crystal  space group  case  method  remark  result
Ti2ZnAl3  P6_3/mmc  constrained to the Sc2ZnAl3 lattice  LDA  -  density of electronic states g(E) within roughly 0.4 eV on either side of the Fermi level 0.715 states/eV per atom
LiCu3TiTe4  P-43m  (111) biaxial strain, ε = +1.5%  PET-MAD-S 1.6 (machine-learned potential)  -  strain energy 1.977 meV per atom; average of the two in-plane principal stresses (tension taken as positive) 0.877 GPa
CsRbSe  P4/nmm  -  HSE06  -  theoretical density 3.792 g/cc; average nearest-neighbour interatomic distance 3.451 Å; cell length a 5.425 Å; c-axis lattice parameter 8.849 Å; ⟨d⟩ from the Rb site to its 4 NNs 3.418 Å
Ca4As2BrI  R-3m  constrained to the Sr4As2BrI lattice  PBEsol  -  computed band gap Eg 1.62 eV
BaCuSb  P-6m2  -  rSCAN  -  formation energy -0.81 eV/atom
LuScSe2  P4/mmm  -  LDA  -  density of electronic states g(E) within roughly 0.2 eV on either side of the Fermi level 0.512 states/eV per atom; average electron speed at the Fermi level 7.203 10⁵ m/s
Sr2LaTaO6  C2/m  -  HSE06+BSE  doubtful  lowest direct exciton binding energy 0.728 eV; E_opt (first bright exciton) 4.878 eV; refractive index at 589 nm including excitonic effects 2.133
Rb2LiBi  Cmcm  (001) biaxial strain, ε = -2%  PBEsol  -  lowest q = 0 optical phonon frequency ν_opt (minus sign if imaginary) 38.26 1/cm